[DFT-PBEsol] Ni3Pt2CoSi6 (#99): volume = 12.4 Å³/atom
[GFN1-xTB (tight binding)] Ti4MgO8 (#166): volume = 9.9 Å³/atom